Task: estimate the DFT-r2SCAN result for Pt3Ba3F16 [P-1].
Answer: density 6.38 g/cm³, energy above competing phases 46 meV/atom and cohesive energy 4.36 eV/atom

Q: What does DFT-r2SCAN give for Li2Co3S4 [C2/c]?
A: The density is 3.20 g/cm³, the energy above competing phases is 99 meV/atom and the cohesive energy is 3.98 eV/atom.

Q: What does r2SCAN+rVV10 give for jacutingaite-type Pd2HgSe3?
A: The density is 8.71 g/cm³, the cohesive energy is 3.33 eV/atom and the states at Fermi level is 0.139 per eV per atom.

Task: estimate the r2SCAN+U result for Ni2PtO4 [Cmmm].
Answer: density 8.20 g/cm³

Q: What does DFT-r2SCAN give for GeNBr [Pca2_1]?
A: The density is 4.24 g/cm³, the energy above competing phases is -3 meV/atom and the cohesive energy is 3.72 eV/atom.

Q: What does r2SCAN+U give for PtCoBa2O6 [P-3m1]?
A: The density is 7.31 g/cm³ and the energy above competing phases is 20 meV/atom.

Task: estimate the DFT-PBE result for Si2N3H (silicon nitride imide) [Cmc2_1].
Answer: density 2.67 g/cm³, energy above competing phases -19 meV/atom and cohesive energy 5.46 eV/atom

Task: estimate the r2SCAN+rVV10 result for MoSeCl3 [C2/m].
Answer: density 3.98 g/cm³, energy above competing phases 39 meV/atom and cohesive energy 3.51 eV/atom

When SrBr2 (P4/n) is measured, the density is 4.22 g/cm³ (288 to 298 K) and the cohesive energy is 271.8 kcal/mol (298 K).
Q: What does DFT-r2SCAN give for SrBr2 (strontium bromide) [Pbcn]?
A: The density is 3.60 g/cm³, the energy above competing phases is 24 meV/atom and the cohesive energy is 3.88 eV/atom.

Q: What does DFT-r2SCAN give for BiThTaO6 [Pc] (no spin)?
A: The density is 9.51 g/cm³ and the cohesive energy is 6.66 eV/atom.

Task: estimate the DFT-r2SCAN result for Li5TlS4 [R-3m].
Answer: density 3.25 g/cm³, energy above competing phases 37 meV/atom and cohesive energy 3.35 eV/atom

In experiments on K2HfF6 (C2/c), the density is 4.76 g/cm³.
Task: estimate the r2SCAN+rVV10 result for K2HfF6 [Fm-3m].
Answer: density 4.19 g/cm³, energy above competing phases 110 meV/atom and cohesive energy 5.19 eV/atom

Task: estimate the DFT-r2SCAN result for CrUC2 [Pnma].
Answer: density 11.12 g/cm³, energy above competing phases 15 meV/atom, cohesive energy 6.25 eV/atom and states at Fermi level 0.42 per eV per atom

Q: What does DFT-r2SCAN give for Fe2Ba2OS2F2 [I4/mmm]?
A: The density is 5.17 g/cm³.

Task: estimate the r2SCAN+U result for CoSrF4 [I4_1/a].
Answer: density 4.30 g/cm³ and energy above competing phases 37 meV/atom

Task: estimate the DFT-r2SCAN result for Ba3GeSi2O9 [Cm].
Answer: density 4.37 g/cm³, energy above competing phases 32 meV/atom and cohesive energy 5.95 eV/atom

Q: What does DFT-r2SCAN give for LuCo2Si2 [I4/mmm]?
A: The density is 8.34 g/cm³, the energy above competing phases is -90 meV/atom, the cohesive energy is 5.37 eV/atom and the states at Fermi level is 0.39 per eV per atom.

Q: What does r2SCAN+U give for Fe2NaOF5 [Imm2]?
A: The density is 3.60 g/cm³ and the energy above competing phases is 58 meV/atom.

Task: estimate the r2SCAN+rVV10 result for CuRb5O2S [P4/mmm].
Answer: density 3.44 g/cm³, energy above competing phases 11 meV/atom and cohesive energy 3.08 eV/atom

Q: What does DFT-r2SCAN give for MnIrGa [I-4m2]?
A: The density is 10.35 g/cm³, the energy above competing phases is 114 meV/atom, the cohesive energy is 4.75 eV/atom and the states at Fermi level is 0.28 per eV per atom.

Task: estimate the r2SCAN+rVV10 result for Ir2Se2BrCl [P2/m].
Answer: density 8.47 g/cm³ and cohesive energy 4.34 eV/atom

Experiment gives Na2GeS3 (monoclinic, P21/c) a density of 2.6 g/cm³ (calculated from lattice parameters, X-ray).
Task: estimate the r2SCAN+rVV10 result for Na2GeS3 [Cmc2_1].
Answer: density 2.42 g/cm³, energy above competing phases 32 meV/atom and cohesive energy 3.56 eV/atom

Q: What does DFT-PBEsol give for IrSmBa [Pbcm]?
A: The density is 8.96 g/cm³ and the states at Fermi level is 0.63 per eV per atom.

Q: What does DFT-r2SCAN give for D0a Pt3Nb?
A: The density is 18.00 g/cm³, the energy above competing phases is -87 meV/atom, the cohesive energy is 6.59 eV/atom and the states at Fermi level is 0.56 per eV per atom.

Q: What does r2SCAN+rVV10 give for Cs3As7 [P2_1/m] (without spin polarization)?
A: The density is 4.07 g/cm³ and the cohesive energy is 2.84 eV/atom.

Task: estimate the DFT-r2SCAN result for LaWN3 [R3c].
Answer: density 9.34 g/cm³ and cohesive energy 6.47 eV/atom

Task: estimate the DFT-r2SCAN result for GaCo4Fe3 [Im-3m].
Answer: density 8.56 g/cm³, energy above competing phases 20 meV/atom, cohesive energy 4.69 eV/atom and states at Fermi level 0.18 per eV per atom

Task: estimate the DFT-r2SCAN result for Hf3CeN4 [I4/mmm].
Answer: density 12.02 g/cm³, energy above competing phases 159 meV/atom, cohesive energy 7.01 eV/atom and states at Fermi level 0.52 per eV per atom

In the lab, HgSe (F-43m) shows a density of 8.25 g/cm³ (300 K) and a cohesive energy of 344 kJ/mol (heats of formation).
Task: estimate the r2SCAN+rVV10 result for HgSe (mercury selenide) [I4_1/acd].
Answer: density 8.31 g/cm³, energy above competing phases 61 meV/atom and cohesive energy 1.91 eV/atom

Task: estimate the r2SCAN+rVV10 result for La2BiTeI [R3m].
Answer: density 6.12 g/cm³, energy above competing phases 115 meV/atom and cohesive energy 4.50 eV/atom

Q: What does DFT-r2SCAN give for InCuPdMn [F-43m]?
A: The density is 9.05 g/cm³, the cohesive energy is 3.70 eV/atom and the states at Fermi level is 0.36 per eV per atom.

Experiment gives CoSb3 (Im-3) a density of 7.64 g/cm³ (skutterudite, 298 K, X-ray density).
Q: What does DFT-PBE give for skutterudite cobalt triantimonide?
A: The density is 7.44 g/cm³, the energy above competing phases is -57 meV/atom and the cohesive energy is 3.45 eV/atom.